C₁₈H₂₄MgN₂O₁₀ [P-1, No. 2] / r2SCAN+rVV10 / valence-band separation Ev1 − Ev2 0.27 eV